Task: estimate the r2SCAN+rVV10 result for amorphous silicon-nitrogen-hydrogen (74 at.% Si, 17 at.% N and 9 at.% H, 2.413 g/cm3) (remark: a learned potential made the glass).
Answer: pressure P 0.3 GPa

Task: estimate the r2SCAN+rVV10 result for amorphous Si56H34C10 at 2.097 g/cm³ (remark: a learned potential made the glass; the alloy has partly unmixed).
Answer: pressure P 3.1 GPa

Task: estimate the r2SCAN+rVV10 result for a-B0.73N0.27 (2.450 g/cm3) (remark: a learned potential made the glass).
Answer: pressure P -3.1 GPa

Task: estimate the r2SCAN+rVV10 result for amorphous carbon-hydrogen (81 at.% C and 19 at.% H, 2.819 g/cm3) (remark: a learned potential made the glass; the glass is under strong stress).
Answer: pressure P 17.8 GPa

Task: estimate the r2SCAN+rVV10 result for a-Si-N (36 at.% N, balance Si, 2.362 g/cm3) (remark: a learned potential made the glass).
Answer: pressure P -5.7 GPa

Task: estimate the r2SCAN+rVV10 result for amorphous Si47N43O10 at 2.589 g/cm³ (remark: a learned potential made the glass).
Answer: pressure P -4.7 GPa

Q: What does r2SCAN+rVV10 give for a-Si-N (24 at.% N, balance Si, 2.463 g/cm3) (remark: a learned potential made the glass)?
A: The pressure P is -1.0 GPa.

Q: What does r2SCAN+rVV10 give for amorphous B45N40H10C5 at 2.497 g/cm³ (remark: a learned potential made the glass)?
A: The pressure P is 2.2 GPa.